First-principles data

Ti2ScN3(0 1 0) in Immm, No. 71 (4.3 Å film) was studied in DFT (PBEsol), where its surface energy per unit area equals 1.5 J/m^2.
Within HSE12s, the (100) surface of LaPtPdGa2 in P4/nmm (6.5 Å film) (remark: doubtful: it includes the strain energy of another functional's geometry) is found to have a surface energy per unit area of 1.2 J/m^2.
Within PET-OMat-S (machine-learned potential), Zn2PtTa(1 1 0) in P4mm, No. 99 (6.0 Å film) is found to have a surface energy per unit area of 1.6 J/m^2.
barite-type TlO4Cl(0 0 1) (11.2 Å film) was studied in MACE-MPA-0 (machine-learned potential), where its surface energy per unit area equals 0.1 J/m^2.
Within DFT (r2SCAN), ZrMg2O4(0 1 0) in C2/m, No. 12 (5.0 Å film) is found to have a surface energy per unit area of 1.8 J/m^2.
Cu3Ir(11-20) in R-3m, No. 166 (5.2 Å film) was studied in r²SCAN+SOC (remark: doubtful: it includes the strain energy of another functional's geometry), where its surface energy per unit area equals 2.2 J/m^2.
Within MACE-MPA-0 (machine-learned potential), AlZn2Cu(1 0 0) in Pmmn, No. 59 (8.6 Å film) is found to have a surface energy per unit area of 0.6 J/m^2.
SnFe3Hf2(10-10) in P63/mmc, No. 194 (8.8 Å film) was studied in PET-OMat-S (machine-learned potential), where its surface energy per unit area equals 2.2 J/m^2.